MgCd3Te4 (magnesium cadmium telluride) (space group Amm2); r²SCAN+rVV10; shear modulus: 13 GPa; elastic modulus: 36 GPa
Zn15GeTe16 (space group I-43m); a fit to the RPA's screening (on r²SCAN's bands); range-separation parameter: 1.16 Å⁻¹
Ba2WMoO8 (barium tungsten molybdenum oxide) (space group I-4); r2SCAN; B_0: 63 GPa
TlBa2AlS4 (space group Pnma); r²SCAN+rVV10; shear modulus: 15 GPa; elastic modulus: 40 GPa
Ba2TiSnO6 (space group Fm-3m); HSE06; calculated smallest direct band-gap energy E_g,dir: 4.53 eV; calculated E_g^SOC: 4.48 eV
intermetallic Rh2NbSn(112) surface (space group I4/mmm); RPBE; DFT-RPBE adsorption energy E_ads of H: -0.36 eV
intermetallic IrBe3(10-10) surface (space group P63/mmc); r2SCAN; WF: 4.63 eV
Y2WOs3Si4 (yttrium tungsten osmium silicide) (space group C222); r2SCAN; atomic volume: 17.0 Å^3/atom